Relaxed structures from a DFT study of interstitial H near the interface of Al2O3 on Al0.25Ga0.75N(0001)

They can include metastable forms and reference structures, such as a clean host or a free molecule. Learned potentials proposed many of the starting structures, and made any amorphous part.

A periodic cell (Al71Ga56H5N75O79, charge +1), relaxed in r2SCAN:
286
Lattice="11.4785 0 0 -0.4415 11.47 0 -0.3357 -0.4538 23.5157" pbc="T T T"
N 3.493 0.885 0.009
N 5.576 3.187 0.024
N 8.718 2.401 0.136
N 2.526 4.003 0.114
N 10.938 4.794 0.105
N 7.839 5.508 0.075
N 0.8 10.086 0.055
N 0.352 1.682 0.186
N 4.722 6.308 0.174
N 3.963 9.328 0.244
N 6.53 0.166 0.317
N 1.735 7.08 0.271
N 10.035 7.845 0.332
N 6.927 8.606 0.326
N 9.097 10.915 0.312
Al 5.169 1.468 0.729
Ga 2.178 2.179 0.72
Ga 10.472 3.004 0.748
Ga 7.347 3.716 0.693
Ga 4.316 4.473 0.756
Ga 1.214 5.253 0.802
Ga 9.577 6 0.828
Ga 6.526 6.74 0.84
Al 3.485 7.575 0.843
Ga 2.565 10.624 0.756
Ga 10.951 11.341 0.795
Al 8.279 0.724 0.88
Ga 0.359 8.35 0.856
Al 5.645 9.862 0.915
Ga 8.702 9.106 0.959
N 5.168 1.399 2.669
N 2.149 2.169 2.692
N 10.51 2.97 2.698
N 7.394 3.729 2.682
N 4.311 4.497 2.714
N 3.396 7.56 2.728
N 2.548 10.668 2.714
N 10.941 11.372 2.738
N 8.236 0.684 2.756
N 1.233 5.304 2.751
N 9.608 6.014 2.771
N 6.516 6.793 2.767
N 0.391 8.306 2.792
N 5.649 9.903 2.78
N 8.73 9.095 2.853
Al 3.439 0.933 3.335
Ga 5.632 3.2 3.321
Ga 2.544 3.976 3.34
Al 6.498 0.196 3.357
Ga 0.362 1.698 3.351
Ga 8.732 2.476 3.357
Ga 10.948 4.743 3.385
Ga 7.832 5.497 3.378
Ga 4.739 6.282 3.37
Al 1.679 7.044 3.376
Ga 10.073 7.803 3.404
Ga 6.947 8.585 3.425
Ga 3.856 9.364 3.364
Ga 0.802 10.118 3.396
Ga 9.163 10.903 3.411
N 6.52 0.184 5.25
N 3.403 0.896 5.25
N 0.31 1.722 5.308
N 8.782 2.477 5.312
N 5.643 3.216 5.276
N 2.542 3.976 5.29
N 10.927 4.704 5.34
N 7.811 5.542 5.321
N 4.79 6.314 5.318
N 1.663 7.035 5.272
N 10.036 7.836 5.345
N 3.834 9.386 5.307
N 0.823 10.128 5.34
N 6.987 8.563 5.367
N 9.171 10.843 5.355
Ga 8.284 0.684 5.936
Ga 5.172 1.433 5.906
Ga 2.096 2.192 5.943
Ga 7.413 3.73 5.924
Ga 4.316 4.504 5.895
Ga 9.607 6.022 5.93
Al 6.528 6.805 5.917
Ga 3.424 7.58 5.924
Ga 0.349 8.327 5.943
Al 8.735 9.087 5.938
Ga 5.629 9.871 5.921
Al 2.547 10.634 5.929
Ga 11.39 -0.08 5.967
Al 10.503 2.956 5.95
Ga 1.222 5.253 5.951
N 4.271 4.492 7.833
N 6.535 6.805 7.801
N 8.756 9.098 7.83
N 2.567 10.608 7.827
N -0.056 -0.051 7.922
N 8.287 0.707 7.891
N 5.16 1.446 7.854
N 2.058 2.228 7.921
N 10.499 2.902 7.86
N 7.44 3.696 7.874
N 1.253 5.224 7.925
N 9.62 6.009 7.869
N 3.432 7.622 7.872
N 0.35 8.316 7.889
N 5.585 9.876 7.866
Ga 5.631 3.234 8.444
Ga 4.759 6.297 8.412
Ga 6.965 8.617 8.438
Ga 6.503 0.194 8.504
Ga 3.396 0.923 8.511
Al 0.332 1.689 8.544
Al 8.751 2.448 8.471
Al 2.573 3.968 8.479
Ga 10.91 4.716 8.507
Ga 7.842 5.519 8.47
Ga 1.678 7.05 8.508
Ga 10.06 7.792 8.508
Al 3.855 9.379 8.472
Ga 0.81 10.095 8.539
Ga 9.196 10.885 8.504
N 4.768 6.276 10.33
N 8.779 2.466 10.356
N 5.609 3.269 10.382
N 2.654 3.978 10.39
N 7.815 5.531 10.418
N 6.942 8.694 10.371
N 3.856 9.414 10.368
N 6.464 0.206 10.466
N 3.371 0.891 10.482
N 0.306 1.682 10.496
N 10.879 4.693 10.48
N 1.692 7.026 10.482
N 10.064 7.757 10.455
N 0.853 10.045 10.505
N 9.217 10.885 10.451
Ga 7.408 3.713 10.928
Ga 1.237 5.197 10.891
Ga 6.505 6.86 10.945
Ga 5.127 1.513 11.031
Al 10.461 2.928 11.049
Al 4.385 4.56 10.981
Ga 3.494 7.595 10.964
Ga 8.75 9.107 10.995
Al 5.601 9.905 10.976
Ga 8.281 0.683 11.07
Ga 2.087 2.228 11.063
Ga 0.342 8.256 11.141
Al 2.555 10.602 11.112
Ga -0.057 -0.182 11.184
Ga 9.544 6.004 11.166
H 8.313 0.695 12.605
O 4.74 4.754 12.742
O 1.163 4.986 12.725
O 6.604 7.328 12.714
O 5.356 9.894 12.718
O 7.345 3.368 12.769
O 3.866 7.464 12.769
O 9.073 8.959 12.821
O 4.744 2.018 12.86
O 10.413 2.972 12.88
O 2.602 10.802 12.91
O 1.875 2.419 12.99
O 9.009 6.097 13.005
O -0.236 10.731 12.993
O 0.234 7.88 13.051
Al 8.164 7.638 13.537
Al 5.696 3.389 13.628
Al 0.525 3.551 13.668
Al 5.319 8.271 13.667
Al 8.774 2.841 13.754
Al 3.976 6.014 13.79
Al 0.831 6.372 13.779
Al 4.189 10.729 13.804
Al 10.583 9.201 13.93
Al 3.323 2.172 13.986
Al 1.15 11.17 14.189
O 8.686 1.275 14.639
O -0.365 5.359 14.611
O 2.397 6.17 14.659
O 6.967 8.544 14.74
O 5.54 0.387 14.822
O 4.137 3.558 14.84
Al 9.331 5.69 14.786
O 4.232 9.292 14.828
O 5.104 6.751 14.892
O 3.084 0.714 15.015
O 9.592 7.589 14.989
O 0.432 0.806 15.061
O 6.67 2.903 15.11
O 9.033 3.935 15.076
O 0.771 9.665 15.13
O 9.486 10.181 15.119
Al 10.165 0.437 15.264
Al 7.038 1.077 15.444
O 0.859 3.352 15.409
O 7.525 5.831 15.527
Al 8.006 9.527 15.822
Al 6.504 7.216 15.969
Al 7.498 4.126 16.191
Al 4.499 0.752 16.349
Al -0.115 4.727 16.33
Al 2.343 6.342 16.423
O 7.266 10.987 16.4
Al 4.008 9.036 16.505
Al 0.55 1.92 16.554
Al 4.35 3.869 16.58
O 2.511 8.093 16.742
O 10.308 1.258 16.798
O 9.745 5.691 16.832
Al 0.999 9.123 16.774
O 0.741 6.112 16.917
Al 9.649 7.476 16.886
O 7.982 8.163 16.979
O 6.141 1.303 17.06
O 3.819 2.276 17.131
O 5.927 4.427 17.239
O 5.278 7.94 17.158
O 3.277 5.126 17.302
O 10.824 8.763 17.302
O 3.941 10.647 17.289
O -0.228 3.396 17.554
O 8.468 3.696 17.71
Al 7.16 0.238 17.929
O 1.51 1.325 18.004
Al 9.595 2.366 17.957
O 1.582 9.799 18.379
Al 9.104 5.245 18.535
O 8.475 1.072 18.652
Al 3.259 2.23 18.803
Al 4.99 7.541 18.833
O 9.719 7.134 18.883
Al 10.301 9.193 18.975
Al 1.525 -0.087 19.107
Al 5.885 4.538 19.052
O 5.915 10.583 19.061
O 2.095 3.586 19.211
Al 2.908 5.207 19.24
O 8.7 9.984 19.21
Al 4.081 10.562 19.199
O -0.629 10.915 19.186
Al 0.267 3.351 19.333
O 4.638 5.914 19.32
O 3.765 8.714 19.281
O 1.689 6.56 19.373
O 3.409 0.523 19.462
O 10.534 2.056 19.498
O 4.783 3.193 19.531
O 10.642 4.843 19.495
O 7.508 5.294 19.526
H 7.194 7.013 19.508
O 6.616 7.833 19.512
Al 1.949 8.36 19.535
Al 9.843 0.377 19.562
Al -0.181 6.57 19.696
Al 7.145 9.508 19.673
O 0.131 8.425 19.974
O 1.591 -0.352 21.018
O 6.696 1.979 21.197
O 0.536 3.526 21.216
O 3.053 5.04 21.172
O 4 10.538 21.178
O 9.245 0.494 21.278
O 2.077 8.583 21.349
O 3.394 2.202 21.421
Al 5.212 2.841 21.412
O 8.898 3.781 21.445
O 5.812 4.678 21.386
O 7.208 9.568 21.44
Al 3.186 0.377 21.549
O 10.79 6.282 21.456
Al 7.581 5.055 21.578
O 7.975 6.88 21.613
O 4.931 7.595 21.558
O 10.004 9.188 21.614
Al 0.484 9.512 21.631
Al 10.577 4.459 21.706
Al 8.311 2.026 21.756
Al 2.231 3.557 21.75
Al 4.489 5.823 21.818
Al 3.7 8.935 21.897
Al 9.627 7.464 22.025
Al 6.635 7.998 22.025
Al 8.716 10.366 22.01
H 0.014 1.21 22.679
H 6.201 -0.307 22.806
H 1.368 6.649 22.766

A periodic cell (Al71Ga56H5N75O79, charge +1), relaxed in r2SCAN:
286
Lattice="11.4785 0 0 -0.4415 11.47 0 -0.3357 -0.4538 23.5157" pbc="T T T"
N 3.51 0.894 0.037
N 5.595 3.184 0.04
N 2.537 3.999 0.129
N 7.871 5.502 0.062
N 0.825 10.126 0.148
N 0.367 1.689 0.217
N 8.735 2.394 0.153
N 10.966 4.787 0.171
N 4.727 6.299 0.205
N 6.939 8.587 0.174
N 3.943 9.324 0.22
N 6.547 0.161 0.307
N 1.745 7.084 0.285
N 10.073 7.85 0.303
N 9.143 10.913 0.317
Al 5.195 1.465 0.74
Ga 2.194 2.183 0.748
Ga 7.366 3.724 0.695
Ga 10.479 2.996 0.784
Ga 4.335 4.468 0.771
Ga 1.244 5.255 0.837
Ga 9.585 6.012 0.828
Ga 6.554 6.76 0.786
Al 3.498 7.575 0.849
Al 5.669 9.83 0.841
Ga 2.606 10.638 0.803
Al 8.296 0.708 0.874
Ga 0.374 8.356 0.878
Ga 8.687 9.087 0.894
Ga 10.959 11.363 0.859
N 5.182 1.395 2.676
N 2.16 2.169 2.715
N 10.519 2.967 2.725
N 7.408 3.728 2.688
N 4.322 4.491 2.727
N 6.531 6.797 2.735
N 3.404 7.561 2.733
N 5.665 9.888 2.73
N 2.569 10.671 2.746
N 8.248 0.677 2.752
N 1.249 5.305 2.776
N 9.62 6.02 2.771
N 0.402 8.308 2.807
N 8.734 9.089 2.808
N 10.952 11.377 2.782
Al 6.509 0.179 3.338
Ga 5.647 3.196 3.326
Al 3.455 0.937 3.354
Ga 0.373 1.704 3.38
Ga 8.736 2.47 3.363
Ga 2.559 3.976 3.359
Ga 10.955 4.748 3.392
Ga 7.839 5.502 3.366
Ga 4.759 6.283 3.356
Al 1.692 7.046 3.39
Ga 10.075 7.81 3.398
Ga 6.958 8.58 3.402
Ga 3.883 9.36 3.362
Ga 0.819 10.117 3.413
Ga 9.164 10.888 3.406
N 6.525 0.174 5.237
N 3.411 0.897 5.264
N 0.318 1.723 5.329
N 8.786 2.473 5.318
N 5.65 3.213 5.281
N 2.549 3.975 5.306
N 10.931 4.705 5.347
N 7.815 5.543 5.315
N 4.798 6.313 5.311
N 1.669 7.035 5.282
N 10.038 7.839 5.341
N 3.846 9.383 5.306
N 6.993 8.56 5.352
N 0.831 10.126 5.352
N 9.173 10.836 5.352
Ga 8.286 0.678 5.93
Ga 5.184 1.427 5.906
Ga 7.419 3.731 5.922
Ga 4.325 4.505 5.896
Ga 9.609 6.025 5.926
Al 6.533 6.805 5.91
Ga 3.433 7.578 5.923
Ga 0.352 8.325 5.945
Al 8.735 9.084 5.937
Ga 5.638 9.866 5.919
Al 2.558 10.631 5.932
Ga -0.087 -0.084 5.967
Ga 2.105 2.191 5.957
Al 10.506 2.957 5.956
Ga 1.226 5.253 5.957
N 4.271 4.492 7.836
N 6.532 6.806 7.796
N 8.751 9.096 7.83
N 2.569 10.603 7.829
N -0.057 -0.053 7.923
N 8.285 0.704 7.886
N 5.166 1.442 7.856
N 2.062 2.225 7.933
N 10.498 2.903 7.866
N 7.441 3.697 7.874
N 1.252 5.222 7.931
N 9.619 6.01 7.866
N 3.431 7.619 7.873
N 0.349 8.313 7.891
N 5.585 9.873 7.865
Ga 5.63 3.233 8.441
Ga 4.757 6.296 8.414
Ga 6.96 8.615 8.44
Ga 6.505 0.187 8.505
Ga 3.402 0.917 8.51
Al 0.332 1.686 8.542
Al 8.749 2.445 8.467
Al 2.573 3.969 8.483
Ga 10.908 4.718 8.507
Ga 7.84 5.522 8.463
Ga 1.677 7.048 8.511
Ga 10.058 7.792 8.504
Al 3.856 9.373 8.473
Ga 0.809 10.093 8.536
Ga 9.194 10.884 8.498
N 4.758 6.275 10.332
N 8.775 2.462 10.353
N 5.601 3.268 10.38
N 2.647 3.979 10.397
N 7.808 5.535 10.411
N 6.929 8.693 10.375
N 3.848 9.406 10.37
N 9.21 10.884 10.443
N 6.462 0.197 10.468
N 3.373 0.882 10.481
N 0.304 1.68 10.495
N 10.872 4.695 10.481
N 1.682 7.022 10.489
N 10.057 7.76 10.45
N 0.846 10.044 10.502
Ga 7.405 3.715 10.911
Ga 1.227 5.194 10.902
Ga 6.494 6.858 10.945
Ga 5.129 1.507 11.025
Ga 2.091 2.219 11.047
Al 10.457 2.929 11.039
Al 4.378 4.56 10.983
Ga 3.483 7.59 10.973
Ga 8.738 9.107 10.981
Al 5.586 9.902 10.992
Ga 8.278 0.679 11.069
Ga 0.333 8.257 11.141
Al 2.548 10.593 11.11
Ga -0.066 -0.186 11.174
Ga 9.534 6.011 11.161
H 8.31 0.683 12.605
O 7.344 3.38 12.75
O 4.724 4.759 12.748
O 1.14 4.979 12.745
O 6.555 7.319 12.716
O 5.3 9.894 12.731
O 3.821 7.455 12.787
O 9.032 8.964 12.806
O 4.754 2.011 12.85
O 10.421 2.975 12.872
O 2.568 10.781 12.909
O 1.896 2.398 12.979
O 8.989 6.117 12.992
O 0.215 7.884 13.049
O -0.265 10.722 12.984
Al 8.111 7.651 13.53
Al 5.692 3.395 13.608
Al 0.555 3.498 13.639
Al 8.774 2.871 13.738
Al 5.272 8.277 13.681
Al 3.955 6.009 13.813
Al 0.839 6.387 13.784
Al 4.143 10.73 13.838
Al 10.536 9.203 13.915
Al 3.342 2.147 13.98
Al 1.127 11.146 14.175
O 8.689 1.315 14.632
O -0.364 5.484 14.68
O 2.382 6.161 14.701
O 6.901 8.579 14.714
O 5.54 0.389 14.823
O 4.141 3.536 14.835
Al 9.331 5.733 14.762
O 5.074 6.761 14.915
O 4.188 9.293 14.869
O 3.096 0.675 14.996
O 0.433 0.824 15.024
O 9.031 3.99 15.037
O 9.501 7.625 14.968
O 6.677 2.928 15.079
O 0.708 9.656 15.137
O 9.438 10.206 15.085
Al 10.161 0.452 15.234
Al 7.03 1.113 15.429
O 0.831 3.374 15.383
O 7.518 5.882 15.555
Al 7.933 9.59 15.773
Al 6.456 7.257 15.994
Al 7.498 4.152 16.158
Al -0.127 4.761 16.347
Al 4.5 0.741 16.353
O 7.25 11.052 16.395
Al 0.549 1.929 16.529
Al 2.35 6.31 16.479
Al 4.38 3.846 16.575
Al 3.972 9.019 16.558
O 10.326 1.223 16.79
Al 9.478 7.501 16.836
O 2.455 8.081 16.776
Al 0.921 9.084 16.773
O 9.757 5.738 16.854
O 7.869 8.251 16.944
O 6.128 1.358 17.041
O 3.806 2.261 17.115
O 0.787 6.037 17.075
O 5.956 4.404 17.226
O 5.248 7.937 17.227
O 3.33 5.099 17.313
O 10.71 8.72 17.275
O 3.93 10.651 17.311
O -0.233 3.379 17.523
O 8.496 3.672 17.626
Al 7.147 0.312 17.925
Al 9.618 2.357 17.924
O 1.507 1.329 17.979
O 1.502 9.803 18.368
Al 9.062 5.182 18.518
O 8.488 1.096 18.654
Al 3.25 2.23 18.785
O 9.206 7.085 18.852
Al 10.323 9.269 18.938
Al 5.914 4.524 19.039
Al 5.063 7.592 18.959
Al 1.541 -0.057 19.106
O 5.897 10.726 19.097
O 2.1 3.58 19.205
H 8.327 7.33 19.199
O 8.707 10.005 19.216
Al 4.079 10.578 19.221
O -0.61 10.941 19.222
Al 0.277 3.366 19.305
Al 3.039 5.148 19.261
O 4.721 5.916 19.323
O 3.727 8.74 19.298
O 10.675 4.901 19.383
O 3.382 0.527 19.462
O 10.548 2.078 19.481
O 4.754 3.222 19.518
O 1.86 6.515 19.463
Al 1.911 8.35 19.484
Al 9.852 0.409 19.573
O 7.547 5.05 19.586
O 0.039 8.171 19.684
Al 7.114 9.644 19.728
Al 0.066 6.407 19.757
O 6.55 8.017 19.764
O 1.572 -0.259 21.068
O 6.724 2.012 21.203
O 0.55 3.556 21.201
O 3.103 4.987 21.192
O 3.967 10.537 21.191
O 9.307 0.519 21.294
O 1.942 8.659 21.302
O 3.424 2.203 21.442
Al 5.234 2.866 21.441
O 5.82 4.676 21.444
O 8.972 3.757 21.482
Al 7.616 5.031 21.519
O 10.876 6.222 21.462
O 7.289 9.658 21.491
Al 3.2 0.401 21.585
O 8.074 6.849 21.568
O 4.831 7.57 21.563
O 10.149 9.204 21.582
Al 8.34 2.031 21.776
Al 2.247 3.543 21.767
Al 10.611 4.423 21.817
Al 6.653 7.986 21.764
Al 0.51 9.67 21.79
Al 4.497 5.811 21.857
Al 3.627 8.915 21.862
Al 9.708 7.442 21.991
Al 8.806 10.38 22.018
H 0.021 1.206 22.712
H 6.233 -0.299 22.797
H 1.36 6.639 22.781

A periodic cell (Al71Ga56H5N75O79, charge +1), relaxed in r2SCAN:
286
Lattice="11.4785 0 0 -0.4415 11.47 0 -0.3357 -0.4538 23.5157" pbc="T T T"
N 3.49 0.886 0.016
N 5.579 3.177 0.032
N 7.856 5.51 0.011
N 2.53 3.999 0.122
N 10.957 4.791 0.108
N 0.799 10.093 0.064
N 0.357 1.681 0.194
N 8.727 2.394 0.15
N 4.708 6.293 0.195
N 6.931 8.584 0.163
N 6.536 0.161 0.312
N 1.733 7.082 0.275
N 10.028 7.839 0.311
N 3.945 9.331 0.255
N 9.111 10.921 0.328
Al 5.172 1.457 0.732
Ga 2.18 2.179 0.73
Ga 7.349 3.71 0.683
Ga 10.482 3.002 0.755
Ga 4.32 4.462 0.768
Ga 1.225 5.253 0.811
Ga 9.584 5.989 0.805
Ga 6.529 6.753 0.773
Al 3.482 7.574 0.85
Ga 2.564 10.629 0.772
Ga 10.957 11.344 0.814
Al 8.281 0.718 0.888
Ga 0.363 8.355 0.863
Ga 8.671 9.1 0.905
Al 5.66 9.838 0.864
N 5.17 1.392 2.67
N 2.151 2.168 2.7
N 10.513 2.969 2.702
N 7.397 3.731 2.67
N 4.314 4.49 2.721
N 9.608 6.012 2.749
N 6.523 6.795 2.718
N 3.394 7.559 2.732
N 5.661 9.888 2.741
N 2.549 10.668 2.725
N 8.237 0.682 2.76
N 1.237 5.304 2.758
N 0.388 8.305 2.791
N 8.721 9.088 2.81
N 10.945 11.371 2.751
Al 6.5 0.182 3.344
Al 3.441 0.932 3.342
Ga 5.637 3.193 3.319
Ga 2.546 3.974 3.347
Ga 0.363 1.698 3.36
Ga 8.733 2.476 3.354
Ga 10.948 4.745 3.383
Ga 7.83 5.502 3.36
Ga 4.75 6.282 3.353
Al 1.68 7.043 3.38
Ga 10.064 7.803 3.387
Ga 6.949 8.576 3.409
Ga 3.867 9.362 3.353
Ga 0.804 10.116 3.403
Ga 9.16 10.892 3.399
N 6.519 0.176 5.24
N 3.404 0.895 5.255
N 0.311 1.721 5.313
N 8.782 2.476 5.309
N 5.646 3.213 5.274
N 2.543 3.975 5.296
N 10.925 4.705 5.338
N 7.81 5.543 5.306
N 4.796 6.313 5.305
N 1.663 7.035 5.273
N 10.033 7.836 5.331
N 3.839 9.385 5.299
N 0.824 10.125 5.344
N 9.17 10.836 5.345
N 6.988 8.558 5.353
Ga 8.283 0.679 5.928
Ga 5.175 1.428 5.904
Ga 2.098 2.19 5.948
Al 10.503 2.957 5.949
Ga 7.414 3.731 5.919
Ga 4.32 4.505 5.891
Ga 9.605 6.023 5.924
Al 6.529 6.804 5.912
Ga 3.428 7.579 5.918
Ga 0.346 8.325 5.941
Al 8.733 9.084 5.934
Ga 5.632 9.866 5.919
Al 2.551 10.631 5.928
Ga 11.388 -0.083 5.965
Ga 1.222 5.254 5.952
N 4.272 4.494 7.83
N 6.535 6.805 7.796
N 8.754 9.096 7.827
N 2.568 10.605 7.827
N -0.057 -0.052 7.921
N 8.286 0.705 7.884
N 5.162 1.444 7.853
N 2.059 2.226 7.924
N 10.498 2.903 7.859
N 7.441 3.698 7.87
N 1.252 5.224 7.926
N 9.618 6.011 7.863
N 3.433 7.621 7.869
N 0.348 8.314 7.888
N 5.586 9.873 7.864
Ga 5.63 3.235 8.441
Ga 4.759 6.298 8.415
Ga 6.963 8.615 8.443
Ga 6.503 0.191 8.504
Ga 3.398 0.92 8.512
Al 0.331 1.688 8.543
Al 8.75 2.447 8.466
Al 2.574 3.969 8.479
Ga 10.908 4.718 8.506
Ga 7.841 5.521 8.469
Ga 1.679 7.051 8.509
Ga 10.058 7.792 8.509
Al 3.856 9.376 8.474
Ga 0.809 10.094 8.539
Ga 9.194 10.883 8.502
N 4.767 6.279 10.333
N 8.778 2.464 10.351
N 5.606 3.27 10.378
N 2.654 3.98 10.391
N 7.813 5.534 10.417
N 6.94 8.693 10.377
N 3.855 9.412 10.372
N 9.214 10.883 10.449
N 6.462 0.202 10.466
N 3.371 0.889 10.483
N 0.304 1.682 10.494
N 10.877 4.695 10.479
N 1.692 7.027 10.485
N 10.062 7.759 10.456
N 0.851 10.046 10.505
Ga 7.408 3.714 10.919
Ga 1.235 5.198 10.892
Ga 5.127 1.514 11.03
Al 10.459 2.929 11.045
Al 4.384 4.562 10.984
Ga 6.503 6.861 10.957
Ga 3.494 7.595 10.976
Ga 8.747 9.107 11
Al 5.597 9.903 10.988
Ga 8.28 0.682 11.068
Ga 2.087 2.228 11.06
Ga 0.34 8.258 11.144
Al 2.554 10.599 11.115
Ga -0.06 -0.182 11.182
Ga 9.541 6.008 11.169
H 8.31 0.689 12.602
O 4.743 4.766 12.745
O 1.157 4.988 12.727
O 6.595 7.329 12.729
O 5.344 9.891 12.73
O 7.346 3.374 12.758
O 3.864 7.467 12.784
O 9.063 8.961 12.827
O 4.742 2.029 12.853
O 10.413 2.977 12.876
O 2.595 10.789 12.916
O 1.877 2.42 12.986
O 9.004 6.106 13.006
O -0.245 10.73 12.992
O 0.23 7.882 13.053
Al 5.696 3.398 13.62
Al 8.153 7.644 13.552
Al 8.771 2.854 13.75
Al 0.529 3.545 13.66
Al 5.316 8.274 13.691
Al 3.978 6.018 13.807
Al 0.834 6.377 13.781
Al 4.178 10.719 13.822
Al 10.573 9.202 13.936
Al 3.326 2.174 13.985
Al 1.143 11.165 14.188
O 8.685 1.285 14.629
O -0.365 5.382 14.622
O 2.395 6.169 14.667
O 5.536 0.396 14.813
O 4.14 3.561 14.839
Al 9.332 5.702 14.783
O 6.957 8.55 14.758
O 5.094 6.758 14.925
O 4.24 9.294 14.864
O 3.083 0.712 15.01
O 9.576 7.594 14.996
O 0.43 0.811 15.051
O 6.677 2.92 15.092
O 9.035 3.95 15.067
O 0.746 9.662 15.134
O 9.473 10.187 15.125
Al 10.161 0.442 15.254
Al 7.034 1.091 15.427
O 0.856 3.359 15.4
O 7.527 5.848 15.539
Al 7.99 9.544 15.838
Al 6.497 7.226 16.007
Al 7.5 4.136 16.184
Al 4.497 0.758 16.345
Al -0.114 4.737 16.331
Al 2.349 6.345 16.434
O 7.255 11.011 16.406
Al 0.548 1.927 16.543
Al 4.358 3.874 16.58
Al 4.021 9.027 16.55
O 2.506 8.097 16.746
O 10.308 1.261 16.788
O 9.749 5.696 16.849
Al 0.985 9.112 16.775
O 0.75 6.107 16.938
Al 9.615 7.472 16.891
O 6.138 1.346 17.033
O 7.972 8.182 16.999
O 3.815 2.28 17.124
O 5.937 4.43 17.243
O 5.306 7.949 17.229
O 3.288 5.128 17.304
O 10.807 8.733 17.316
O 3.941 10.661 17.294
O -0.226 3.4 17.545
O 8.476 3.695 17.687
Al 7.148 0.297 17.921
Al 9.606 2.373 17.946
O 1.507 1.336 17.994
O 1.561 9.81 18.368
Al 9.101 5.218 18.551
O 8.476 1.096 18.655
Al 3.257 2.238 18.795
O 9.663 7.091 18.936
Al 5.056 7.585 18.942
Al 10.284 9.217 18.971
Al 1.52 -0.073 19.096
Al 5.88 4.541 19.055
O 5.889 10.71 19.084
O 2.102 3.595 19.199
Al 2.922 5.221 19.237
O 8.685 10.007 19.221
Al 4.068 10.577 19.201
O -0.632 10.924 19.174
Al 0.282 3.344 19.323
O 4.655 5.924 19.328
O 3.74 8.737 19.271
O 1.696 6.568 19.374
O 3.391 0.533 19.466
O 10.549 2.055 19.48
O 4.781 3.189 19.531
O 10.656 4.829 19.504
Al 1.938 8.369 19.522
Al 9.845 0.388 19.555
O 7.535 5.128 19.62
Al -0.172 6.562 19.674
Al 7.099 9.622 19.708
O 6.501 8.009 19.82
O 0.105 8.416 19.948
H 8.063 6.925 20.443
O 1.573 -0.323 21.02
O 6.74 2.079 21.212
O 0.55 3.494 21.215
O 3.025 5.036 21.172
O 3.979 10.54 21.193
O 9.293 0.517 21.285
O 2.03 8.604 21.343
O 3.402 2.203 21.433
Al 5.201 2.847 21.417
O 5.761 4.675 21.424
O 8.066 6.894 21.436
O 8.965 3.729 21.468
Al 7.554 4.875 21.541
O 10.844 6.274 21.456
O 7.218 9.698 21.486
Al 3.176 0.384 21.555
O 4.792 7.575 21.592
O 10.03 9.219 21.619
Al 0.481 9.55 21.635
Al 10.614 4.446 21.708
Al 8.354 2.013 21.774
Al 2.233 3.549 21.759
Al 4.441 5.817 21.844
Al 6.538 8.07 21.782
Al 3.64 8.942 21.911
Al 9.745 7.496 22.028
Al 8.741 10.4 22.03
H 0.021 1.206 22.688
H 6.223 -0.307 22.802
H 1.364 6.647 22.77
